Computed values

| Formula | Symmetry | Case | Method | Remark | Result |
|---|---|---|---|---|---|
| amorphous In-Ga-Zn oxide (In:Ga:Zn = 1:3:6) | - | Zn atom (neighbours O at 1.90, 1.92, 1.93 and 1.94 Å; nearest metal Zn at 2.89 Å; 4.36 Å from the defect) at an O vacancy holding two H (charge +1; as two H on metals; the missing O was bonded to 4 Zn; nearest metals Zn at 1.8 Å, Zn at 2.1 Å, Zn at 2.5 Å, Zn at 2.8 Å and Ga at 3.4 Å) | HSE06 on r²SCAN geometries | a learned potential made the glass; the structure isn't a minimum in HSE06; the isotropic part lacks core polarization; this form is never the stable one in HSE06 | isotropic ⁶⁷Zn hyperfine coupling -71.9 MHz; principal ⁶⁷Zn hyperfine value (smallest in size) -57.6 MHz; principal ⁶⁷Zn hyperfine value (middle in size) -68.2 MHz; principal ⁶⁷Zn hyperfine value (largest in size) -89.8 MHz |
| amorphous Si3N4 with 4.3 NH2 and 4.3 NH per nm² | - | reaction N-H* + HfI4 → N-HfI3* + HI at a full inhibitor layer of acetic acid (bound by AcOH + NH2* → C2H3O2* + NH3; 4.3 per nm²), 1.16 nm² cell | rev-vdW-DF2//r²SCAN+rVV10 | not checked against measurements; its edge-sharing tetrahedra may be unusually reactive; one patch of a glass that a learned potential made; the slab has a lower form | transition-state energy (relative to the separated reactants) 0.69 eV; activation barrier (from the adsorbed state) 1.73 eV; shift of the transition-state energy by the inhibitor (inhibited less uninhibited surface, each at its best site) 1.80 eV; reaction energy (from the separated reactants to the adsorbed products) 0.10 eV; reaction energy (from the separated reactants to the separated products) 0.11 eV |
| 4H-SiC | - | boron–oxygen complex (B(C)–O(C)), 4H structure, net charge +1, Cs-symmetric geometry | r2SCAN | - | mean distance from B to 3 Si neighbours (for the defect's B) 1.887 Å; mean distance from O to 3 Si neighbours (for the defect's O) 1.920 Å; net spin moment 0 μB |
| extra O atom at an interstitial site in a stack of amorphous Al₂O₃ between TaN(001) electrodes | - | 1.9 angstrom from the electrode's outer atomic plane at interface no. 1, 8.0×10¹³ per square centimetre | LAK | one site in one model | number of Bader electrons that the electrode gains from the defect -1.24; Bader charge of the O atom -1.58 e |
| alpha-quartz SiO2 | P3221 | Au on Si's site, net spin 2 μB at charge +1 and 1 μB at charge 0 | HISS | this method missed its lab check | transition level above valence band (+1/0) 1.17 eV; transition level below conduction band (+1/0) 7.80 eV |
| the gas-phase dissociative ionization e⁻ + RhCl(PF3)2 → RhCl(PF3) + PF3⁺ + 2 e⁻ | - | - | PBE0-D3(BJ)//ωB97X-D3(BJ) | not checked against measurements; a ground state's spin is unsure | thermochemical threshold energy at 0 K 13.17 eV |
| Co at the coincidence interface of Rh(111) with Ti-terminated TiN(111) | - | one solute atom per 1.00 nm², matched at 16:13 surface cells, rotated by 13.9°, TiN strained by -0.4% and -0.4% | PBEsol | not checked against measurements; an idealized interface, with no sites tried inside the TiN | segregation energy from a substitutional site in bulk Rh (negative if bound) (most stable site) -0.07 eV |
| pseudomorphic iridium on platinum (100) | - | 1-ML overlayer | r²SCAN+rVV10 | - | work function 5.90 eV; shortest distance from the first layer to substrate Pt 2.67 Å; Bader charge per atom of the first layer 0.02 e; magnitude of the top layer's Hirshfeld spin moment per atom 0.00 μB; top layer's d-band centre relative to the Fermi level -1.95 eV |
| OH-terminated α-Al₂O₃(0001) with 15.3 bridging OH nm⁻² | - | band of the antisymmetric C-H stretch of CH3 bonded to C (4 modes per cell) at the reacting site after the step O-H* + Hf(MeCp)2Me(OMe) → O-Hf(MeCp)2(OMe)* + CH4, A_cell = 1.4 nm² | rev-vdW-DF2 | the product may have lower forms | mean length of the stretching bonds 1.103 Å |
| a 5-layer stack of WS2 in AbA BcB AbA BaB AcA stacking | - | sites lettered from the bottom, anions in capitals | HSE06 on r²SCAN+rVV10 geometries | not checked against measurements | conduction band minimum relative to the vacuum above (at 0.53 of the way from Γ to K) -3.858 eV; share of the conduction band minimum on layer 1 from the bottom 6 %; share of the conduction band minimum on layer 2 from the bottom 16 %; share of the conduction band minimum on layer 3 from the bottom 38 %; share of the conduction band minimum on layer 4 from the bottom 32 %; share of the conduction band minimum on layer 5 from the bottom 8 % |
| Al | Fm-3m | Be on Al's site | LAK + defect scattering theory | - | residual resistivity in the dilute limit 0.177 μΩ cm per at.% |
| W replacing Cu at the (101)[010] STGB in θ-CuAl₂ | - | Γ = 1/0.92 atoms/nm² | r2SCAN | not checked against measurements; a lower structure of the clean boundary exists | Rice-Wang change in the work of separation per solute atom (negative if embrittling) (solute at its most stable site on either fracture surface) 0.04 eV; change in the work of separation per area (solute at its most stable site on either fracture surface) 0.01 J/m²; free-surface segregation energy from a substitutional site in bulk CuAl2 (negative if bound) (solute at its most stable site on either fracture surface) -0.09 eV |